- BAs [F-43m, no. 216], cleavage on the (111) plane, split across an interplanar gap of 2.07 Å, exposing boron on one face and arsenic on the opposite face: r2SCAN (remark: on a k-mesh that may miss the band edges) computed band-gap energy at an unrelaxed cleavage opening of 0.15 Å 1.37 eV, computed band-gap energy at an unrelaxed cleavage opening of 0.3 Å 1.34 eV, computed band-gap energy at an unrelaxed cleavage opening of 0.45 Å 1.28 eV, computed band-gap energy at an unrelaxed cleavage opening of 0.54 Å 1.24 eV, computed band-gap energy at an unrelaxed cleavage opening of 0.6 Å 1.18 eV, computed band-gap energy at an unrelaxed cleavage opening of 0.8 Å 0.95 eV